Simulation summary

[HSE06] quartz (silica) [P3221, no. 154], Ga_Si–N_O pair, charge +1, spin 1/2, about C1 symmetry, nucleus: O with 2 Si at 1.59 to 1.63 Å, 2.72 Å from the atom with the most spin: isotropic part of the ¹⁷O hyperfine tensor = -6.03 MHz, anisotropic part b of the ¹⁷O hyperfine interaction (A∥ = a_iso + 2b) = -4.15 MHz, CQ(¹⁷O) = -5.35 MHz, η_EFG = 0.14, Voronoi atomic spin population ρ = 0.021 electrons, s-orbital spin population in the atom's PAW sphere = 0.001 electrons
[HSE06] sapphire (alumina), F_O–H_i pair, charge +1, spin 1/2, about C1 symmetry, nucleus: O with 4 Al at 1.86 to 2.00 Å and 1 H at 2.00 Å, 2.0 Å from the atom with the most spin (remark: this charge is never the stable one): isotropic part of the ¹⁷O hyperfine tensor = -48.3 MHz, anisotropic part b of the ¹⁷O hyperfine interaction (A∥ = a_iso + 2b) = -12.2 MHz, CQ(¹⁷O) = 2.24 MHz, η_EFG = 0.49, Voronoi atomic spin population ρ = 0.067 electrons, s-orbital spin population in the atom's PAW sphere = 0.006 electrons